Calculated properties

r2SCAN+rVV10 gives a full inhibitor layer of (diethylamino)trimethylsilane (bound by SiMe3(NEt2) → SiC7H18N* + ½ H2) on clean (111) surface of copper (1.48 nm² cell, 1.3 molecules per nm²) (remark: the full layer is unfavourable at 200 °C and 100 Pa; this layer may not form) a mean carbon-copper bond length to the surface of 2.19 Å, an average Bader partial charge of the largest surface-bound fragment of a molecule of 0.23 e and a Δμ per cell vs. the uninhibited surface (positive for positive end outward) of 1.61 e Å.